DFT results

Measurements on BiOBr (P4/nmm) find a smallest direct gap of 3.0 eV (293 K, optical absorption). HSE06 gives tetragonal BiOBr (space group P4/nmm) a calculated minimum direct band gap of 3.34 eV. r²SCAN+rVV10 gives NiReZr$_{2}$ (space group Fm$\bar{3}$m, no. 225) a largest atom-resolved magnetic moment of 0.56 μB, a magnetization of 0.00 T, a Fermi-level spin polarization magnitude of 0.0 % and an energy gain of the FM state over the most stable alternative spin configuration of -27 meV per magnetic atom.